{"compound": "ScTiZr6Cu4", "space_group": "I4mm", "system": "-2.4% biaxial strain in the (001) plane", "method": "SevenNet-l3i5 (machine-learned potential)", "energy difference ΔE with respect to the unstrained lattice [meV/atom]": 5.383, "mean in-plane stress σ_∥ (positive = tensile) [GPa]": -1.931}